First-principles data

Crystal & Space group & Case & Theory & Result \\
\hline
Mg$_2$ZnSb$_2$ & P3m1 & Cd substitutional on Zn, on 1 of 9 sublattice sites & HSE06 & calculated largest spacing between adjacent energy levels near the Fermi level 0.216 eV; calculated energy gap between occupied and unoccupied states 0.216 eV \\
TiNb$_2$Al$_2$ & P4/mbm & neutral H at an interstitial site, 30 atoms/cell & r2SCAN & density of states within about 0.4 eV of the Fermi energy 0.638 states/eV per atom \\
Zr$_4$NiP & P4/mcc & - & r2SCAN & density of states within about 0.4 eV of the Fermi energy 0.849 states/eV per atom \\
Ni$_5$Cu & P4/mmm & (110)-oriented surface, film thickness 6.9 Å & r2SCAN+rVV10 & total magnetic moment per atom 0.63 Bohr magnetons per atom \\